r²SCAN+rVV10 run on low-cristobalite SiO2(101) (single-silanol coverage: 4.9 nm⁻²), band of the Si-O stretch of O bonded to Hf and Si (one mode per cell) at the reacting site before the step O-Hf(C5H5)(OH)2* + H2O → O-Hf(OH)3* + CpH (earlier: HfCp(NMe2)3 binds at O-H and loses NMe2 as HNMe2, then H2O replaces the grafted group's NMe2 with OH, releasing HNMe2 (twice)), cell area 1.6 nm² (remark: such values missed their lab check in r2SCAN+rVV10) finished: harmonic wavenumber = 1058 cm^-1, harmonic wavenumber after deuteration (H → D) = 1061 cm^-1
HSE06 run on polar orthorhombic HfO2 (Pca21), W on the Hf site, charge -1, spin 3/2, about C1 symmetry, nucleus: O with 2 Hf at 2.09 to 2.11 Å and 1 W at 2.13 Å, 2.13 Å from the atom with the most spin (remark: the electron may be partly the host's own) finished: isotropic ¹⁷O HFCC = 1.80 MHz, uniaxial hyperfine constant b of the oxygen-17 nucleus (A∥ = a + 2b) = 1.57 MHz, eQV_zz/h at the ¹⁷O nucleus = 2.23 MHz, asymmetry parameter of the electric-field-gradient (EFG) tensor = 0.87, spin density integrated over the atom's Voronoi cell = 0.091 electrons, net s-electron spin within the atom's projector augmented-wave sphere = -0.001 electrons